First-principles data

Formula & Symmetry & Case & Method & Remark & Result \\
\hline
α-vanadium pentoxide & - & Mn$_{\mathrm{V}}$, dopant: Mn, 6.25% & GGA-PBEsol & - & total magnetic moment per cell 2 Bohr magnetons; max. atomic spin moment m$_s$ 1.343 Bohr magnetons \\
palmierite-type Nb$_2$Ba$_3$O$_8$ & R$\bar{3}$m & Ge$_{\mathrm{O}}$ (2-fold site), site fraction 1/32 & GGA-PBEsol & - & total magnetic moment per cell 2 Bohr magnetons; max. atomic spin moment m$_s$ 0.582 Bohr magnetons \\
ZnRa$_2$TeO$_6$ & Fm$\bar{3}$m & neutral v$_{\mathrm{Ra}}$, supercell size: 30 atoms & r²SCAN & - & total magnetic moment per cell 1.998 Bohr magnetons; max. atomic spin moment m$_s$ 0.183 Bohr magnetons \\
Al$_3$GaIn$_4$N$_8$ & Pm & neutral v$_{\mathrm{In}}$ (site 3 of 4), supercell size: 32 atoms & GGA-PBEsol & - & total magnetic moment per cell 3 Bohr magnetons; max. atomic spin moment m$_s$ 0.522 Bohr magnetons \\
MoSTe & P$\bar{6}$m2 & neutral v$_{\mathrm{S}}$, supercell size: 54 atoms & r²SCAN & doubtful: the moment doesn't fit the electron count, so bands are partly filled on this k-mesh & total magnetic moment per cell 3.508 Bohr magnetons; max. atomic spin moment m$_s$ 0.799 Bohr magnetons \\
H$_2$InAsO$_5$ & P$\bar{1}$ & Si$_{\mathrm{As}}$, site fraction 1/4 & AM05 & - & total magnetic moment per cell 1 Bohr magnetons; max. atomic spin moment m$_s$ 0.512 Bohr magnetons \\
NbTaLi$_2$O$_6$ & P4mm & Mo$_{\mathrm{Nb}}$, site fraction 1/4 & r²SCAN+D3(BJ)-ATM & - & total magnetic moment per cell 1 Bohr magnetons; max. atomic spin moment m$_s$ 0.451 Bohr magnetons \\
MgHgZnS3 & P3m1 & Ag substituting for Hg (site 2 of 2), 1 in 6 & GGA-PBEsol & doubtful: the moment doesn't fit the electron count, so bands are partly filled on this k-mesh & total magnetic moment per cell 0.548 Bohr magnetons; max. atomic spin moment m$_s$ 0.080 Bohr magnetons \\
Ba$_4$As$_2$ClI & P2/m & Se$_{\mathrm{Cl}}$, site fraction 1/4 & r²SCAN+rVV10 & - & total magnetic moment per cell 1 Bohr magnetons; max. atomic spin moment m$_s$ 0.347 Bohr magnetons \\
CuCs$_5$As$_2$ & R$\bar{3}$m & Ba$_{\mathrm{Cs}}$ (14-fold site), site fraction 1/20 & GGA-PBEsol & doubtful: the moment doesn't fit the electron count, so bands are partly filled on this k-mesh & total magnetic moment per cell 0.750 Bohr magnetons; max. atomic spin moment m$_s$ 0.086 Bohr magnetons \\
SnRb$_2$Sb$_2$ & C2/c & Te$_{\mathrm{Sb}}$, site fraction 1/12 & r²SCAN & - & total magnetic moment per cell 1 Bohr magnetons; max. atomic spin moment m$_s$ 0.095 Bohr magnetons \\
ordered Ge$_{0.5}$Si$_{0.5}$O$_2$ & Cm & B$_{\mathrm{Ge}}$, dopant: B, 16.7% & GGA-PBEsol & - & total magnetic moment per cell 1 Bohr magnetons; max. atomic spin moment m$_s$ 0.234 Bohr magnetons \\
scheelite-type zirconium germanate & - & Fe$_{\mathrm{Ge}}$, site fraction 1/8 & rev-vdW-DF2 & - & total magnetic moment per cell 4.001 Bohr magnetons; max. atomic spin moment m$_s$ 3.038 Bohr magnetons \\
rhombohedral barium bismuthate & - & Co$_{\mathrm{Bi}}$ (site 2 of 2), site fraction 1/6 & r²SCAN & doubtful: the moment doesn't fit the electron count, so bands are partly filled on this k-mesh & total magnetic moment per cell 3.092 Bohr magnetons; max. atomic spin moment m$_s$ 2.652 Bohr magnetons \\
HgRb$_6$S$_4$ & P6$_3$mc & Tl$_{\mathrm{Hg}}$, site fraction 1/4 & GGA-PBEsol & doubtful: the moment doesn't fit the electron count, so bands are partly filled on this k-mesh & total magnetic moment per cell 0.778 Bohr magnetons; max. atomic spin moment m$_s$ 0.129 Bohr magnetons \\
monoclinic aluminum niobate & - & Hf$_{\mathrm{Al}}$, dopant: Hf, 25% & GGA-PBEsol & doubtful & total magnetic moment per cell 0.173 Bohr magnetons \\
Cu2HgSiS2Se2 & C2 & V substituting for Si, 1 in 4 & r²SCAN & - & total magnetic moment per cell 1 Bohr magnetons; max. atomic spin moment m$_s$ 1.251 Bohr magnetons \\
Sn$_2$BaCs$_2$Te$_4$ & C2/m & neutral Sn$_{\mathrm{Te}}$ (7-fold site), supercell size: 27 atoms & r²SCAN & - & total magnetic moment per cell 2 Bohr magnetons; max. atomic spin moment m$_s$ 0.650 Bohr magnetons \\
CsCdTlCl6 & P312 & neutral Cl vacancy, 27-atom cell & DFT-LDA & - & total magnetic moment per cell 0.989 Bohr magnetons; max. atomic spin moment m$_s$ 0.371 Bohr magnetons \\
In7P3As4 & R3m & neutral In vacancy (site 2 of 7), 42-atom cell & r²SCAN & doubtful & total magnetic moment per cell 0.944 Bohr magnetons \\
SnHf$_2$S$_5$Se & P3m1 & Br$_{\mathrm{Se}}$, site fraction 1/4 & vdW-DF2 & doubtful & total magnetic moment per cell 0.002 Bohr magnetons; max. atomic spin moment m$_s$ 0.000 Bohr magnetons \\
BeLiAs & P6$_3$mc & neutral Be$_{\mathrm{Li}}$, supercell size: 72 atoms & DFT-LDA & doubtful & total magnetic moment per cell 0.001 Bohr magnetons; max. atomic spin moment m$_s$ 0.000 Bohr magnetons \\
wolframite-type nickel molybdate & - & Fe$_{\mathrm{Mo}}$, site fraction 1/4 & r²SCAN & not the ground state & total magnetic moment per cell 10 Bohr magnetons; max. atomic spin moment m$_s$ 2.542 Bohr magnetons \\
Fe$_2$BiScO$_6$ & Amm2 & neutral v$_{\mathrm{O}}$ (next to 2 Fe and 1 Sc), supercell size: 30 atoms & r²SCAN & not the ground state & total magnetic moment per cell 28 Bohr magnetons; max. atomic spin moment m$_s$ 3.827 Bohr magnetons \\
BiYK$_2$S$_4$ & P2/m & neutral Y$_{\mathrm{i}}$, supercell size: 32 atoms & DFT-LDA & doubtful & total magnetic moment per cell 0.336 Bohr magnetons; max. atomic spin moment m$_s$ 0.134 Bohr magnetons \\
SrNi4O8 & R-3m & F substituting for O (site 2 of 2), 1 in 16 & HSE12s & - & total magnetic moment per cell 5 Bohr magnetons; max. atomic spin moment m$_s$ 1.803 Bohr magnetons \\
Pt$_3$VS$_2$Se$_6$ & - & P$_{\mathrm{S}}$ (next to 3 Pt) in a sheet, site fraction 1/6 & r²SCAN & - & total magnetic moment per cell 2 Bohr magnetons; max. atomic spin moment m$_s$ 1.276 Bohr magnetons \\
LuLiTe$_2$ & P$\bar{3}$m1 & neutral v$_{\mathrm{Te}}$, supercell size: 36 atoms & GGA-PBEsol & doubtful: the moment doesn't fit the electron count, so bands are partly filled on this k-mesh & total magnetic moment per cell 0.911 Bohr magnetons; max. atomic spin moment m$_s$ 0.064 Bohr magnetons \\
HfAg$_2$Rb$_2$S$_4$ & C222 & Sb$_{\mathrm{Hf}}$, site fraction 1/4 & optB88-vdW & - & total magnetic moment per cell 1 Bohr magnetons; max. atomic spin moment m$_s$ 0.200 Bohr magnetons \\
Li$_2$Ba$_2$SbBi & P$\bar{6}$m2 & Ni$_{\mathrm{Li}}$ (next to 3 Bi), site fraction 1/8 & PBEsol+U & - & total magnetic moment per cell 1 Bohr magnetons; max. atomic spin moment m$_s$ 0.760 Bohr magnetons \\
InScY$_2$N$_4$ & Pmm2 & Ti$_{\mathrm{In}}$, site fraction 1/4 & r²SCAN+D3(BJ)-ATM & doubtful & total magnetic moment per cell 0.333 Bohr magnetons; max. atomic spin moment m$_s$ 0.109 Bohr magnetons \\
famatinite-type InGa3P4 & I-42m & neutral In vacancy, 32-atom cell & DFT-LDA & doubtful & total magnetic moment per cell 0.135 Bohr magnetons; max. atomic spin moment m$_s$ 0.011 Bohr magnetons \\